First-principles data

With transition-state theory on ωB97M(2)//PBE0-D3(BJ), we obtain for the gas-phase reaction Bi(NEt2)3 + H2O → Bi(NEt2)2(OH) + HNEt2 (remark: not checked against measurements; the reactants first form a complex; the barrier from the reactants' complex may be much higher) a log10 of the rate per molecule in s⁻¹ under 100 Pa of the co-reactant (200 °C) of 1.8, a log10 of the rate per molecule in s⁻¹ under 100 Pa of the co-reactant (300 °C) of 1.8 and a log10 of the rate per molecule in s⁻¹ under 100 Pa of the co-reactant (400 °C) of 1.9.

Calculations on BH<sub>3</sub> adsorbate on the (101) surface of α-cristobalite SiO<sub>2</sub> with a single silanol coverage of 4.9 per nm² (molecular adsorption, coverage 0.61 nm⁻²) with RPBE-D3//r²SCAN+rVV10 (remark: the same calculation in r2SCAN+rVV10 missed its lab check; counts from the monomer, though the vapour can be largely dimers) yield an adsorption energy (negative if bound) of -0.78 eV.

With r²SCAN ΔSCF on r²SCAN+rVV10 geometries, we obtain for a C atom (in C2H6N; bonded to 3 H and N; one of 2 alike) of the adsorbed product of the step Hf(NMe2)4 → Hf(NMe2)3* + NMe2* on clean Ru(0001) (0.99 nm⁻² coverage) (remark: not checked against measurements; the product may have lower forms) a core-level C 1s binding-energy shift (relative to C bonded to 3 H and N in gaseous Hf(NMe2)4, after adding the adsorbate-free surface's work function) of -0.66 eV, an initial-state part of the C 1s shift (relative to C bonded to 3 H and N in gaseous Hf(NMe2)4, after adding the adsorbate-free surface's work function) of 1.82 eV and a final-state (screening) part of the C 1s shift (relative to C bonded to 3 H and N in gaseous Hf(NMe2)4, after adding the adsorbate-free surface's work function) of -2.48 eV.

Calculations on the band of the Mo-O stretch of O bonded to Hf and Mo (the higher in wavenumber of 2 such; one mode per cell) at the reacting site after the step MoO2Cl2 → MoO2Cl* + Cl* on bare monoclinic HfO2(-111) (1.3 nm² cell) with r²SCAN+rVV10 (remark: such values missed their lab check in r2SCAN+rVV10; the product may have lower forms) yield a harmonic wavenumber of 931 cm-1.

With r²SCAN, we obtain for a free-standing 0.44 nm diameter [001] nanowire of WSi2 in I4/mmm (9 atoms per repeat, as W3Si6, 300 K, current along the wire) (remark: not checked against measurements; partly reconstructed from the ideal cut; magnetic here, unlike the bulk, perhaps spuriously; another spin state competes) a ballistic conductance of 1.50 G₀, a ballistic conductance per cross-sectional area of 0.750 ×10¹⁵ S/m², a ratio to the bulk's ballistic conductance per area of 5.56, a ratio to the bulk's conductivity (at the same constant relaxation time) of 5.48 and a share of the ballistic conductance in the majority spin channel of 33 %.

With r²SCAN, we obtain for the H–vacancy complex (H<sub>i</sub>–v<sub>As</sub>) in zinc-blende aluminum arsenide (charge -2, Cs symmetry, local vibrational mode: the 2nd highest of 4, a bend or wag of H across its bonds to Al and Al) (remark: less sure, as it changed much in a smaller cell) a harmonic wavenumber of 457 cm-1.

Calculations on the reaction W(CO)6 → WC6O6* (in which the surface's Si-N bond parts) on a-Si<sub>3</sub>N<sub>4</sub> with 4.3 NH<sub>2</sub>/nm² and 4.3 NH/nm² (1.16 nm² supercell) with optB88-vdW//r²SCAN+rVV10 (remark: not checked against measurements; its edge-sharing tetrahedra may be unusually reactive; one patch of a glass that a learned potential made; the slab has a lower form) yield a reaction energy (from the separated reactants to the adsorbed products) of -1.10 eV.

Calculations on ethanol adsorbed on clean Mo(110) (1.12 nm² supercell) with rev-vdW-DF2//r²SCAN+rVV10 (remark: this method missed its lab check on desorption) yield a molecular adsorption energy (negative if bound) of -0.93 eV.